Computed values

With r²SCAN, we obtain for SnCd3STe3 in P3m1 (-1.6% biaxial strain in the (11-20) plane) an energy relative to the unstrained cell of 2.693 meV/atom and a mean in-plane stress, positive in tension of -0.714 GPa.
Calculations on Ruddlesden–Popper Sr3Ti2O7 in I4/mmm (+0.75% biaxial strain in the (100) plane) with GGA-PBEsol yield an energy relative to the unstrained cell of 1.256 meV/atom and a mean in-plane stress, positive in tension of 2.322 GPa.
With PET-OMat-S (machine-learned potential), we obtain for CuBeSe2 in No. 122 ([110] axis strained uniaxially by +1%) an energy relative to the unstrained cell of 0.322 meV/atom and a uniaxial stress, positive in tension of 0.571 GPa.
With GFN1-xTB (tight binding), we obtain for PtZr3S6Se2 in No. 166 ([0001] axis strained uniaxially by +0.8%) an energy relative to the unstrained cell of 0.123 meV/atom and a uniaxial stress, positive in tension of 0.257 GPa.
Calculations on BaPbSn2O6 in Amm2 (-1% biaxial strain in the (001) plane) with GGA-PBEsol yield an energy relative to the unstrained cell of 2.287 meV/atom and a mean in-plane stress, positive in tension of -2.451 GPa.
Calculations on Cs3AuGe4 in No. 59 ((001) biaxial strain, ε = +1.2%) with r²SCAN yield an energy relative to the unstrained cell of 0.706 meV/atom and a mean in-plane stress, positive in tension of 0.385 GPa.
Calculations on Ti6CoPt in No. 139 ((001)-plane biaxial strain: +2%, cell clamped out of plane) with r²SCAN yield an energy relative to the unstrained cell of 12.71 meV/atom and a mean in-plane stress, positive in tension of 6.257 GPa.
With CHGNet 0.3.0 (machine-learned potential), we obtain for KSmO2 in R-3m (+0.75% uniaxial strain along [11-20]) an energy relative to the unstrained cell of 0.474 meV/atom and a uniaxial stress, positive in tension of 1.020 GPa.
With r²SCAN, we obtain for Cs2AgCuBr6 in No. 139 ((001) biaxial strain, ε = +3%) an energy relative to the unstrained cell of 7.274 meV/atom and a mean in-plane stress, positive in tension of 1.132 GPa.
Calculations on CdHgZn2Te4 in No. 6 ((001) biaxial strain, ε = -1.2%) with Stillinger-Weber (force field) yield an energy relative to the unstrained cell of 2.179 meV/atom and a mean in-plane stress, positive in tension of -0.947 GPa.
With MACE-MPA-0 (machine-learned potential), we obtain for Sr3BiO6 in R-3 (-1% uniaxial strain along [0001]) an energy relative to the unstrained cell of 0.455 meV/atom and a uniaxial stress, positive in tension of -0.841 GPa.
Calculations on Sc2InS in No. 166 ([1-100] axis strained uniaxially by +1.5%) with PET-MAD-S 1.6 (machine-learned potential) yield an energy relative to the unstrained cell of 1.434 meV/atom and a uniaxial stress, positive in tension of 1.436 GPa.
With PET-OMat-S (machine-learned potential), we obtain for χ-WCo3 ((10-10) biaxial strain, ε = +1.6%) an energy relative to the unstrained cell of 8.770 meV/atom and a mean in-plane stress, positive in tension of 7.403 GPa.
Calculations on Hf4ZrTiS2Se10 in No. 1 ((001)-plane biaxial strain: +3%, cell clamped out of plane) with rev-vdW-DF2 yield an energy relative to the unstrained cell of 11.08 meV/atom and a mean in-plane stress, positive in tension of 2.352 GPa.
Calculations on Hg2Cd6S7Se in No. 156 ((11-20) biaxial strain, ε = +2%) with Stillinger-Weber (force field) yield an energy relative to the unstrained cell of 7.630 meV/atom and a mean in-plane stress, positive in tension of 2.380 GPa.
Calculations on X2-Y2SiO5 in C2/c (+1% biaxial strain in the (010) plane) with r²SCAN yield an energy relative to the unstrained cell of 1.881 meV/atom and a mean in-plane stress, positive in tension of 2.519 GPa.
Calculations on CdF2 in Pnma (+3% biaxial strain in the (010) plane) with r²SCAN yield an energy relative to the unstrained cell of 9.426 meV/atom and a mean in-plane stress, positive in tension of 4.412 GPa.
With vdW-DF3-opt2, we obtain for zinc-blende BeS in F-43m (-2% biaxial strain in the (001) plane) an energy relative to the unstrained cell of 6.817 meV/atom and a mean in-plane stress, positive in tension of -3.713 GPa.
With MACE-MPA-0 (machine-learned potential), we obtain for FeCo2Ge4 in No. 12 ((001) biaxial strain, ε = +0.8%) an energy relative to the unstrained cell of 0.896 meV/atom and a mean in-plane stress, positive in tension of 1.214 GPa.
Calculations on rock-salt NbC in No. 225 ((110) biaxial strain, ε = +1.6%) with MEAM (force field) yield an energy relative to the unstrained cell of 11.16 meV/atom and a mean in-plane stress, positive in tension of 9.223 GPa.
With GAM, we obtain for SrNiMnGe2 in I-4m2 (-1.5% biaxial strain in the (110) plane) (remark: doubtful) an energy relative to the unstrained cell of 4.002 meV/atom and a mean in-plane stress, positive in tension of -1.882 GPa.
With MACE-MPA-0 (machine-learned potential), we obtain for stannite Cu2MnSnS4 in No. 121 ([001] axis strained uniaxially by -1%) an energy relative to the unstrained cell of 0.224 meV/atom and a uniaxial stress, positive in tension of -0.349 GPa.
With GGA-PBEsol, we obtain for SrTlO6I in No. 149 (uniaxial ε_[1-100] = -3%, ε⊥ = 0) an energy relative to the unstrained cell of 8.058 meV/atom and a uniaxial stress, positive in tension of -5.324 GPa.
With GFN1-xTB (tight binding), we obtain for SiN2 in No. 205 ((001) biaxial strain, ε = +1.2%) an energy relative to the unstrained cell of 4.951 meV/atom and a mean in-plane stress, positive in tension of 8.343 GPa.